DFT results

crystal & symmetry & case & theory & remark & result \\
\hline
InP & F-43m & Cu on In's site at the P core of the 30° Shockley partial, Burgers vector 1/6⟨112⟩, line along ⟨110⟩, glide plane (111), core structure: glide set, with its core atoms paired along the line, one defect per 16.7 Å of line & r2SCAN & - & nearest-neighbour distance of Cu in the bulk, charge state -2 2.31 Å; Löwdin charge of Cu in the bulk, charge state -2 0.76 e \\
amorphous InGaZnO4 with 6.9 OH per nm² & - & band of the rock of CH3 bonded to Si (the 3rd highest in wavenumber of 3 such; one mode per cell) at the reacting site after the step O-H* + SiMe3(NMe2) → O-SiMe3* + HNMe2, 1.2 nm² cell & r2SCAN+rVV10 & such values missed their lab check in r2SCAN+rVV10; one small patch, and a learned potential made the glass; the product may have lower forms & harmonic normal-mode frequency 657 1/cm; harmonic vibrational frequency upon H-to-D isotopic substitution 494 1/cm \\
Al(CH3)2Cp(ads) → Al(CH3)Cp(ads) + CH$_3$(ads) on RuAl(110) with mixed Al/Ru termination & - & - & harmonic transition-state theory on optB88-vdW//rev-vdW-DF2 & the same calculation in rev-vdW-DF2 missed its lab check on barriers; no saddle was found on the path & log10 of the reactive sticking probability at 300 °C 0.0 \\
otherwise clean GaAs(110) surface & - & reaction H* + H* → H2(g) (recombinative desorption) at two bonded surface atoms (Ga-H and N-H), 1.35 nm² supercell & r2SCAN+rVV10 & - & TS distance between the two H atoms that become bonded 0.96 Å; R(Ga-H) in the transition-state geometry, bond broken 1.84 Å; R(N-H) in the transition-state geometry, bond broken 1.45 Å; lower bound on the magnitude of the imaginary frequency at the transition state 1292 1/cm \\